## SrLa2In (Fm-3m)
PET-MAD-S 1.6 (machine-learned potential) results
formation energy: -0.2 eV/atom

## SnSi5C6 (P31m)
LDA results
formation energy: 0.0 eV/atom

## GeCSi14 (Pm)
PW91 results
remark: doubtful: it includes the strain energy of another functional's geometry
formation energy: 0.1 eV/atom

## WC-type molybdenum phosphide
GGA-PBEsol results
remark: doubtful: it includes the strain energy of another functional's geometry
formation energy: -0.7 eV/atom

## MgLaGa (P-62m)
PBE+D3(BJ) results
remark: doubtful: it includes the strain energy of another functional's geometry
formation energy: -0.5 eV/atom

## β-NaFeO2-type zinc germanium nitride
GGA-PBE results
remark: doubtful: it includes the strain energy of another functional's geometry
formation energy: -0.2 eV/atom

## Bi2In2As3Br3 (Cm), 2D form, 1 layer
r²SCAN+D4 results
remark: doubtful: it includes the strain energy of another functional's geometry
formation energy: -0.4 eV/atom

## TlInZr2O6 (Amm2)
GGA-PBEsol results
formation energy: -2.3 eV/atom

## Li4H3O3Br (P21/m)
r²SCAN+D3(BJ) results
remark: doubtful: it includes the strain energy of another functional's geometry
formation energy: -1.7 eV/atom

## ZrWN2 (P-6)
optB88-vdW results
remark: doubtful: it includes the strain energy of another functional's geometry
formation energy: -1.2 eV/atom

## ordered Hf0.25Zr0.5Ti0.25Se2 (P2/m)
rev-vdW-DF2 results
formation energy: -1.3 eV/atom

## MgCd4HgSe3S3 (Cm)
AM05 results
formation energy: -0.6 eV/atom

## ordered Hf0.25Zr0.25Ti0.5Si2 (Cm)
r²SCAN+D3(BJ)-ATM results
formation energy: -0.6 eV/atom

## Bi2SbGaTe6 (Cm)
LDA results
remark: doubtful: it includes the strain energy of another functional's geometry
formation energy: -0.1 eV/atom

## Cd3F2Cl4 (I4/mmm)
GGA-PBEsol results
formation energy: -1.3 eV/atom

## monoclinic KO3Cl (P21/m)
MACE-MPA-0 (machine-learned potential) results
formation energy: -0.9 eV/atom
experimental value: formation enthalpy = -397.73 kJ/mol (298.15 K)

## ScInGaN3 (P3m1)
GGA-PBEsol results
formation energy: -0.6 eV/atom

## ordered InSb0.5As0.5 (P-4m2)
r²SCAN+D3(BJ) results
remark: doubtful: it includes the strain energy of another functional's geometry
formation energy: -0.3 eV/atom

## KSn2Cl5 (I4/mcm)
GGA-PBEsol results
remark: doubtful: it includes the strain energy of another functional's geometry
formation energy: -1.3 eV/atom

## geikielite (magnesium metatitanate) (R-3)
LDA results
remark: doubtful: it includes the strain energy of another functional's geometry
formation energy: -3.2 eV/atom
experimental value: formation enthalpy = -375.8 kcal/mol, or -3.259 eV/atom (geikielite)

## CoPtGeSi (Pm)
r²SCAN results
formation energy: -0.4 eV/atom

## Ga5N2PAs2 (Cm)
GGA-PBE results
formation energy: -0.2 eV/atom

## Ga2TeSe (Cm), sheet, 1 layer
r²SCAN results
remark: doubtful: it includes the strain energy of another functional's geometry
formation energy: -0.5 eV/atom

## rutile TiO2 (P42/mnm)
SevenNet-0 (machine-learned potential) results
formation energy: -3.1 eV/atom
experimental value: formation enthalpy = -218 kcal/mol (rutile, 298 K)